Computed values

[r²SCAN+rVV10] Sn2AsTe (R-3m): ε″ (interband, 3 eV) = 14, ε″ (interband, 5 eV) = 2.9
[r2SCAN] Au4Zr3Ge2 (P-62m): ε″ (interband, 3 eV) = 19, ε″ (interband, 5 eV) = 11
[r2SCAN] CdNi4Dy (F-43m): ε″ (interband, 3 eV) = 9.7, ε″ (interband, 5 eV) = 7.8
[r2SCAN] RuZrAs (Pnma): ε″ (interband, 3 eV) = 16, ε″ (interband, 5 eV) = 10
[r2SCAN] LaPtIn5 (P4/mmm): ε″ (interband, 0.5 eV) = 49, ε″ (interband, 0.75 eV) = 32, ε″ (interband, 1 eV) = 28, ε″ (interband, 1.25 eV) = 27, ε″ (interband, 1.5 eV) = 26, ε″ (interband, 2 eV) = 25
[r2SCAN] Ga3Au4Y2Ge (P-4m2): ε″ (interband, 3 eV) = 11, ε″ (interband, 5 eV) = 7.6
[r2SCAN] Al3Y2Si4 (Cmce): ε″ (interband, 0.5 eV) = 61, ε″ (interband, 0.75 eV) = 54, ε″ (interband, 1 eV) = 48, ε″ (interband, 1.25 eV) = 42, ε″ (interband, 1.5 eV) = 40, ε″ (interband, 2 eV) = 38
[r2SCAN] Al3NiSc4 (P4/mmm): ε″ (interband, 3 eV) = 15, ε″ (interband, 5 eV) = 6.5
[r2SCAN] VFeRuGe (F-43m): ε″ (interband, 3 eV) = 22, ε″ (interband, 5 eV) = 11
[r2SCAN] TiHfSc2P4 (P2/m): ε″ (interband, 3 eV) = 11, ε″ (interband, 5 eV) = 9.7
[r²SCAN+rVV10] Ag4Sr2Sb3As (P-4m2): ε″ (interband, 3 eV) = 14, ε″ (interband, 5 eV) = 6.5
[r2SCAN] Ir2RhMg5 (Pbam): ε″ (interband, 3 eV) = 8.8, ε″ (interband, 5 eV) = 5.4
[r2SCAN] LaPtAlSi2 (I4mm): ε″ (interband, 0.5 eV) = 52, ε″ (interband, 0.75 eV) = 23, ε″ (interband, 1 eV) = 17, ε″ (interband, 1.25 eV) = 21, ε″ (interband, 1.5 eV) = 26, ε″ (interband, 2 eV) = 23
[r2SCAN] InMgSi (P2_1/m): ε″ (interband, 3 eV) = 23, ε″ (interband, 5 eV) = 5.0
[r2SCAN] Ag4PtMg5 (P4/mmm): ε″ (interband, 0.5 eV) = 64, ε″ (interband, 0.75 eV) = 28, ε″ (interband, 1 eV) = 22, ε″ (interband, 1.25 eV) = 13, ε″ (interband, 1.5 eV) = 9.7, ε″ (interband, 2 eV) = 11
[r2SCAN] BiSnTi6 (Pm-3): ε″ (interband, 0.5 eV) = 39, ε″ (interband, 0.75 eV) = 46, ε″ (interband, 1 eV) = 37, ε″ (interband, 1.25 eV) = 30, ε″ (interband, 1.5 eV) = 27, ε″ (interband, 2 eV) = 22